First-principles data

[AMSET without the carriers' screening of phonons (r2SCAN's bands fitted to HSE06's, with spin-orbit coupling)] CuCdAuSiTe4 [I-4]: hole mobility at 600 K (AMSET) = 72 cm²/Vs, maximum p-type power factor at 600 K from AMSET = 21.9 μW/(cm K²), p-type Seebeck coefficient S (10¹⁹ cm⁻³, 600 K, AMSET) = 340 μV/K, p-type zT_max at 600 K for an assumed κ_lat = 0.78, second-best-axis μp at 600 K computed with AMSET = 66 cm²/Vs, intrinsic hole–polar-phonon scattering rate at 600 K = 52.0 per ps
[AMSET without the carriers' screening of phonons (r2SCAN's bands fitted to HSE06's, with spin-orbit coupling)] calcium silver oxide Ca4Ag2O7 [P21/c]: hole mobility at 600 K (AMSET) = 5 cm²/Vs, maximum p-type power factor at 600 K from AMSET = 3.9 μW/(cm K²), p-type Seebeck coefficient S (10¹⁹ cm⁻³, 600 K, AMSET) = 420 μV/K, p-type zT_max at 600 K for an assumed κ_lat = 0.21, second-best-axis μp at 600 K computed with AMSET = 6 cm²/Vs, intrinsic hole–polar-phonon scattering rate at 600 K = 297.7 per ps